{"compound": "intermetallic CoNiCu", "space_group": "Imm2", "method": "MACE-MPA-0 (machine-learned potential)", "formation energy per atom [eV per atom]": 0.09}
{"compound": "vanadium germanide V₇Ge", "space_group": "Pm3̄", "method": "HSE06", "remark": "doubtful: it includes the strain energy of another functional's geometry", "formation energy per atom [eV per atom]": -0.25}
{"compound": "palladium platinum germanide Pd₃PtGe₄", "space_group": "Pm", "method": "PBEsol", "formation energy per atom [eV per atom]": -0.52}
{"compound": "scandium hafnium phosphide ScHfP₂", "space_group": "R3̄m", "method": "TM", "formation energy per atom [eV per atom]": -1.46}
{"compound": "C₃GeSi₆", "space_group": "R3m", "method": "SCAN+rVV10", "remark": "doubtful: it includes the strain energy of another functional's geometry", "formation energy per atom [eV per atom]": 0.31}
{"compound": "rubidium gallium fluoride RbGaF₄", "space_group": "P4/mmm", "method": "HSE06", "formation energy per atom [eV per atom]": -2.88}
{"compound": "CdNbIr2", "space_group": "P4/mmm", "method": "r2SCAN", "formation energy per atom [eV per atom]": -0.31}
{"compound": "intermetallic NiPd₂Zn", "space_group": "Fm3̄m", "method": "r2SCAN", "formation energy per atom [eV per atom]": -0.28}
{"compound": "Nb3CN2", "space_group": "Cm", "method": "PBEsol", "formation energy per atom [eV per atom]": -0.99}
{"compound": "magnesium mercury zinc telluride MgHg₂ZnTe₄", "space_group": "Pmm2", "method": "PBEsol", "formation energy per atom [eV per atom]": -0.36}
{"compound": "Mg₃Hf₂ZrIr₃Al₃", "space_group": "Imm2", "method": "PBEsol", "formation energy per atom [eV per atom]": -0.63}
{"compound": "intermetallic ScHfIrPd", "space_group": "F4̄3m", "method": "MACE-MPA-0 (machine-learned potential)", "formation energy per atom [eV per atom]": -0.90}
{"compound": "Mg₂PbGeAs₄", "space_group": "I4̄", "method": "r2SCAN", "formation energy per atom [eV per atom]": -0.32}
{"compound": "hafnium sulfide HfS₂", "space_group": "Pbca", "method": "r2SCAN", "formation energy per atom [eV per atom]": -1.70}
{"compound": "intermetallic V₄Ir", "space_group": "C2/m", "method": "LDA", "remark": "doubtful: it includes the strain energy of another functional's geometry", "formation energy per atom [eV per atom]": -0.32}
{"compound": "Sr₂CaBN₃", "space_group": "P4/mmm", "method": "PBEsol", "formation energy per atom [eV per atom]": -1.06}
{"compound": "In₃Al₂P₂As₃", "space_group": "R3m", "method": "r2SCAN", "formation energy per atom [eV per atom]": -0.47}
{"compound": "Al₄NP₂Sb", "space_group": "P4̄m2", "method": "LDA", "remark": "doubtful: it includes the strain energy of another functional's geometry", "formation energy per atom [eV per atom]": -0.49}
{"compound": "PbSn₄SeTe₄", "space_group": "I4mm", "method": "PBEsol", "formation energy per atom [eV per atom]": -0.32}
{"compound": "cesium strontium aluminum iodide CsSrAlI₆", "space_group": "P312", "method": "PET-OMAD-S (machine-learned potential)", "formation energy per atom [eV per atom]": -1.32}
{"compound": "CsKSeF₆", "space_group": "P312", "method": "PBEsol+D3(BJ)", "formation energy per atom [eV per atom]": -2.32}
{"compound": "Mg₂Zn₂OTe₃", "space_group": "Cm", "method": "MACE-MPA-0 (machine-learned potential)", "formation energy per atom [eV per atom]": -0.90}
{"compound": "intermetallic ScPt₂Ag", "space_group": "P4/mmm", "method": "HSE06", "formation energy per atom [eV per atom]": -0.87}
{"compound": "intermetallic Mg₂RhAl₃", "space_group": "P6₃/mmc", "method": "LDA", "remark": "doubtful: it includes the strain energy of another functional's geometry", "formation energy per atom [eV per atom]": -0.44}